First-principles data

[r2SCAN] amorphous In-Ga-Zn-O (In:Ga:Zn = 1:4:1), O atom (bonded to 2 In and 1 Ga; 2.75 Å from the defect) at an O vacancy holding one H (charge -1; as H on metal; the missing O was bonded to 1 In and 2 Ga; nearest metals In at 1.7 Å, Ga at 1.9 Å, Ga at 1.9 Å, Ga at 3.2 Å and Ga at 3.6 Å) (remark: not checked against measurements; a learned potential made the glass; metals trap two of the electrons, and in HSE06 such forms are almost never as stable as charge +1; without the cell's charged background, about 0.2 eV higher per unit of positive charge; with the core hole its sign may differ): O 1s binding energy shift without final-state effects, relative to the O average in the defect-free film = 0.02 eV, initial-state O 1s core-level binding energy shift relative to the same atom in the defect-free structure = 0.07 eV
[r2SCAN ΔSCF on r2SCAN+rVV10 geometries] uncovered (110) face of tungsten, Cl atom (bonded to 3 W of the surface) of reacted SiH3Cl (split into SiH3 (on W) and Cl (on W)), surface concentration Γ = 0.88 nm⁻² (remark: not checked against measurements; other products may be lower): Cl 2p3/2 binding energy shift relative to Cl bonded to Si in gas-phase SiH3Cl (work function of the adsorbate-free surface added) = -1.74 eV, Cl 2p3/2 BE shift, initial-state part (adsorbate-free surface WF added, reference: Cl bonded to Si in gas-phase SiH3Cl) = 1.85 eV, electronic relaxation part of the work-function-corrected chlorine 2p3/2 XPS shift vs. Cl attached to Si in SiH3Cl vapour (Φ of the adsorbate-free surface added) = -3.59 eV
[r2SCAN] amorphous In-Ga-Zn-O (In:Ga:Zn = 2:1:3), Ga atom (bonded to 5 O; to 4 O without the defect; 3.83 Å from the defect) at interstitial H (charge -1; as H on metal; nearest metals Zn at 1.6 Å, Zn at 1.7 Å, Zn at 2.8 Å, Zn at 2.8 Å and Ga at 3.0 Å) (remark: not checked against measurements; a learned potential made the glass; usually not the lowest form at this charge; without the cell's charged background, about 0.2 eV higher per unit of positive charge; with the core hole its sign may differ): Ga 1s binding energy shift without final-state effects, relative to the Ga average in the defect-free film = -0.06 eV, initial-state Ga 1s core-level binding energy shift relative to the same atom in the defect-free structure = -0.38 eV
[harmonic transition-state theory on optB88-vdW//rev-vdW-DF2] Si2H6* dissociation into SiH3SiH2* and H* on the Si-terminated (112) surface of tetragonal MoSi2 with 6.5 preadsorbed Br atoms per nm², slab area 1.24 × 10⁻¹⁴ cm² per cell (remark: the same calculation in rev-vdW-DF2 missed its lab check on clean surfaces' barriers; the surface itself rearranges; the layer rearranges into a higher form than its reference, and a lower one may exist; the layer has a lower arrangement that the search missed): base-10 logarithm of the per-site reverse rate constant in s⁻¹ at 300 °C and unit coverages = 3.8